| crystal | space group | system | functional | remark | m<sub>e</sub>* [m₀] |
|---|---|---|---|---|---|
| trigonal WMoSe<sub>2</sub>Te<sub>2</sub> | P3m1, no. 156 | - | rev-vdW-DF2 | doubtful: the k-points may have missed a band edge, or a crossing of bands | 0.53 |
| rhombohedral ZnSnO<sub>3</sub> | R32, no. 155 | at 7.5 GPa | DFT (PBEsol) | - | 0.20 |
| tetragonal Cd<sub>2</sub>SnMgO<sub>4</sub> | P4mm, no. 99 | - | r2SCAN+D3(BJ) | - | 0.21 |
| trigonal K<sub>2</sub>AgI<sub>3</sub> | P-3m1, no. 164 | - | r2SCAN meta-GGA | - | 0.33 |